DFT results

DFT (r2SCAN) run on Sr3Lu4O9 in R32 finished: theoretical density = 7.50 g/cm³, energy above the convex hull of competing phases = 68 meV atom⁻¹, cohesive energy of the solid = 6.50 eV/atom
DFT (r2SCAN) run on Be₂B₂PN₅ in C2, no. 5 finished: theoretical density = 3.36 g/cm³, energy above the convex hull of competing phases = 108 meV atom⁻¹, cohesive energy of the solid = 5.88 eV/atom